Computed values

We ran DFT (r2SCAN) on N on P's site next to Si on In's site in zinc-blende InP in F-43m (charge +1, C3v symmetry, local vibrational mode: the 5th highest of 6, in a phonon gap) (remark: its lab check passed, but had no case like this) and found that its harmonic vibrational frequency shift on substituting ³⁰Si for the defect's ²⁸Si is -2.1 cm^-1 and its ν_harm(¹⁵N) − ν_harm(¹⁴N) for isotopic substitution of the defect N is -0.9 cm^-1. When interstitial H in cubic BAs in F-43m (charge -1, C3v symmetry, local vibrational mode: the 4th highest of 4, mostly of atoms other than the defect's H, in a phonon gap) is calculated with DFT (r2SCAN) (remark: its lab check passed, but had no case like this), the harmonic frequency shift on replacing the defect's hydrogen with deuterium is -9.4 cm^-1, the harmonic H/D frequency ratio with the defect's H replaced by D is 1.025 and the harmonic isotope shift for ¹¹B → ¹⁰B at a B atom 1.20 Å from the defect's H is 15.4 cm^-1. When Hf on Ge's site next to Si on Ge's site in α-quartz GeO2 in P3121 (charge 0, C1 symmetry, local vibrational mode: the 8th highest of 9, in a phonon gap) is calculated with DFT (r2SCAN) (remark: its lab check passed, but had no case like this), the harmonic vibrational frequency shift on substituting ³⁰Si for the defect's ²⁸Si is -1.4 cm^-1. When the beryllium-oxygen pair (Be_Si–O_i) in 4H-carborundum (4H polytype, charge -1, Cs symmetry, local vibrational mode: the 2nd highest of 4, mostly of atoms other than the defect's O and Be) is calculated with DFT (r2SCAN), the ¹²C→¹³C isotope shift of the harmonic frequency for one C atom 1.36 Å from the defect's O is -30.8 cm^-1. We ran DFT (r2SCAN) on the lanthanum-hydrogen pair (La_Hf–H_i) in polar orthorhombic hafnium dioxide in Pca2_1 (charge -2, C1 symmetry, local vibrational mode: the highest of 3) and found that its harmonic frequency shift on replacing the defect's hydrogen with deuterium is -421.8 cm^-1 and its harmonic H/D frequency ratio with the defect's H replaced by D is 1.397. We ran DFT (r2SCAN) on Li on Ga's site next to Mn on Ga's site in wurtzite GaN in P63mc (charge -1, Cs symmetry, local vibrational mode: the 7th highest of 7, in a phonon gap) (remark: its lab check passed, but had no case like this) and found that its isotope shift Δω of the harmonic mode frequency for the ⁶Li defect relative to the ⁷Li defect is 25.9 cm^-1. When the gallium-nitrogen pair (Ga_As–N_As) in zinc-blende gallium monoarsenide in F-43m (charge 0, Cs symmetry, local vibrational mode: the 3rd highest of 3) is calculated with DFT (r2SCAN) (remark: the ground state's spin is unsure; a nearby empty level may soften the modes too much; another spin is lower in r2SCAN), the ν_harm(¹⁵N) − ν_harm(¹⁴N) for isotopic substitution of the defect N is -14.3 cm^-1. When C on O's site next to Y on Al's site in alpha-Al2O3 in R-3c (charge +3, C1 symmetry, local vibrational mode: the highest of 2, mainly a stretch of O-C) is calculated with DFT (r2SCAN) (remark: its lab check passed, but had no case like this), the harmonic isotope shift ν(¹³C) − ν(¹²C) for substitution of the defect C atom is -29.5 cm^-1 and the harmonic isotopic shift on replacing ¹⁶O with ¹⁸O at a site 1.41 Å from the defect's C is -15.2 cm^-1. When a vacancy of Sc next to interstitial H in cubic Sc2O3 in Ia-3 (charge -2, C1 symmetry, local vibrational mode: the highest of 3, mainly a stretch of O-H) is calculated with DFT (r2SCAN) (remark: rough, as the stretch pulls hard on its neighbours), the harmonic frequency shift on replacing the defect's hydrogen with deuterium is -923.3 cm^-1, the harmonic H/D frequency ratio with the defect's H replaced by D is 1.372 and the harmonic isotopic shift on replacing ¹⁶O with ¹⁸O at a site 0.98 Å from the defect's H is -11.3 cm^-1. We ran DFT (r2SCAN) on the fluorine-silicon pair (F_O–Si_La) in A-type lanthanum(III) oxide (charge +2, at a 6-fold site of O, Cs symmetry, local vibrational mode: the 2nd highest of 4) (remark: its lab check passed, but had no case like this) and found that its harmonic vibrational frequency shift on substituting ³⁰Si for the defect's ²⁸Si is -13.6 cm^-1 and its harmonic isotopic shift on replacing ¹⁶O with ¹⁸O at a site 1.65 Å from the defect's Si is -13.7 cm^-1. When the nitrogen-oxygen pair (N_P–O_P) in zinc-blende gallium monophosphide (charge 0, Cs symmetry, local vibrational mode: the 2nd highest of 5) is calculated with DFT (r2SCAN), the ν_harm(¹⁵N) − ν_harm(¹⁴N) for isotopic substitution of the defect N is -14.9 cm^-1. We ran DFT (r2SCAN) on the fluorine-oxygen pair (F_i–O_i) in diamond-cubic germanium in Fd-3m (at the measured lattice, charge +1, Cs symmetry, local vibrational mode: the 2nd highest of 4) and found that its change in harmonic vibrational frequency upon ¹⁸O labeling of the ¹⁶O atom of the defect is -19.4 cm^-1.